{"formula": "Ba₂SrIn₂AsP₃", "sg": "Cm", "xc": "r²SCAN", "volume [Å³ per atom]": 29}